DFT results

- non-crystalline In–Ga–Zn oxide with [In]:[Ga]:[Zn] = 3:1:1, O atom (neighbours Ga at 1.86 Å (which has 4 O), Zn at 2.06 Å (5 O), In at 2.34 Å (6 O), In at 2.48 Å (5 O)), defect-free, quenched sample 6, 1 eV broadening, energy scale calibrated to ZnO's measured peak: LAK with a full core hole on r²SCAN geometries (remark: not checked against measurements; a learned potential made the glass) oxygen K-edge photoabsorption cross section at peak 1 of 4 1.25 Mb, O K-edge XAS intensity at the top of peak 2 of 4 (as a cross section) 0.75 Mb, O K-edge XANES peak cross-section (peak 3 of 4) 0.49 Mb, oxygen K-edge X-ray absorption cross section at peak 4 of 4 0.40 Mb
- reaction of HCl with GeH(SiH3)2–OH (model compound for SiGe) that cleaves the Ge–O linkage in aqueous solution, 3 further explicit waters, etchant at 1 mol/L, its parts already together, associative path: PBE0-D3(BJ)/SMD//B3LYP-D4 (remark: this method missed its lab check) Gibbs energy of activation at 25 °C taken as the largest increase from the reactants or any preceding minimum 18.1 kJ mol⁻¹, log10 of the reaction rate per bond in 1/s from the Eyring equation at 25 °C with the preassociated etchant complex at 1 M 9.6
- the gas-phase ligand exchange Nb(N(CH3)2)5 + SiH2Cl2 → Nb(N(CH3)2)4Cl + SiH2ClN(CH3)2: transition-state theory with Eckart tunneling on ωB97M-V//ωB97X-D3(BJ) (remark: not checked against measurements) log10 of the reaction efficiency k/k_coll at 100 °C in the high-pressure limit -10.4, log10 of the reaction efficiency k/k_coll at 200 °C in the high-pressure limit -9.8, log10 of the reaction efficiency k/k_coll at 300 °C in the high-pressure limit -9.4, log10 of the reaction efficiency k/k_coll at 400 °C in the high-pressure limit -9.2
- reaction AlH2(EtCp)* → AlH(EtCp)* + H* on Al/Ru-terminated RuAl(110): harmonic transition-state theory on rev-vdW-DF2 (remark: this method missed its lab check on barriers) reactive sticking coefficient at 300 °C (log10) 0.0